Simulation summary

Task: estimate the PBEsol+DMFT at 600 K with a fixed double counting, paramagnetic result for CoTaTe2 (P21/c).
Answer: band gap of the paramagnetic state from DMFT 0.0 eV, mass renormalisation factor within DMFT 1.30, γ_DMFT per f.u. 7.3 mJ/(mol K²), largest equal-time local moment ⟨m_z²⟩^(1/2) from dynamical mean-field theory (DMFT) 1.42 Bohr magnetons and maximum persistent local magnetic moment along one axis in the paramagnetic state (DMFT) 0.20 Bohr magnetons